First-principles data

| crystal | space group | case | functional | result |
|---|---|---|---|---|
| Ni8ZnHg5Ge2 | Amm2 | - | PET-OMat-S (machine-learned potential) | volume per atom 14.7 Å^3/atom |
| L12 TaRh3 | Pm-3m | (111) surface, 8.9 Å film | r2SCAN | WF 4.93 eV |
| HfSeTe | #12 | ultrathin sheet, 2 layers | r²SCAN+D3(BJ) | cleavage energy 0.35 J/m2 |
| Ba3Sc2TaO9 | P-3m1 | neutral Ba-on-Sc antisite, 30-atom cell | r²SCAN+SOC | density of states N(E) averaged over approximately EF ± 0.4 eV 0.340 states/eV per atom |